DFT results

CeNI (space group P4/nmm) by r2SCAN+rVV10 -> volume 24 Å³ per atom